DFT results

Calculations on Fe5Co2Ni3 [P2/m] (+2% uniaxial strain along [010], other dimensions held) with GGA-PBE yield a net magnetization of 1.77 μB/atom.
With GGA-PBE, we obtain for Ni₄Ti₄Ge₇ [I4/mmm, tetragonal] a net magnetization of 0.00 μB/atom.
With r2SCAN meta-GGA, we obtain for Ba₃MnRhO₆ [C2/c, monoclinic] a net magnetization of 0.00 μB/atom.
Calculations on Mn4HgPb [P-6m2] (+2.4% biaxial strain in the (10-10) plane, other dimensions held) with revTPSS yield a net magnetization of 0.04 μB/atom.
Calculations on La₃FeAl₂O₉ [P4/mmm, tetragonal] with DFT-LDA yield a net magnetization of 0.15 μB/atom.
With r2SCAN meta-GGA, we obtain for Na₂Li₃MnO₄ [Aea2, orthorhombic] a net magnetization of 0.40 μB/atom.
With GGA-PBEsol, we obtain for PbVO₃ [P4mm, tetragonal] (+2.25% equibiaxial strain in (001)) a net magnetization of 0.00 μB/atom.
Calculations on MnFeCo3Ni3 [R-3m] (+0.8% biaxial strain in the (0001) plane) with r2SCAN meta-GGA yield a net magnetization of 1.68 μB/atom.
Calculations on Pd₂MnNiO₄ [P2/m, monoclinic] with GGA-PBEsol yield a net magnetization of 0.54 μB/atom.
With PBE+U, we obtain for MnZn₇Ge₄O₁₆ [P-1, triclinic] a net magnetization of 0.18 μB/atom.
With GGA-PBE, we obtain for TmYAg₂ [Fm-3m, cubic] a net magnetization of 0.33 μB/atom.
Calculations on CoAgNi [P3m1] with rev-vdW-DF2 (remark: doubtful) yield a net magnetization of 0.00 μB/atom.